Simulation summary

Cu2SiSe3 (space group Cc), Si on Cu's site, site 4a at 0.01 0.25 0.5 | r²SCAN with HSE06 band edges (remark: further charges may be stable) | zero-phonon line (ZPL) for hole capture at q = -1 0.81 eV | relaxation energy E_rel (hole capture, initial charge -1) 0.10 eV | Eem (radiative h⁺ capture, initial charge -1) 0.71 eV | PL FWHM (300 K, hole capture, initial charge -1) 0.18 eV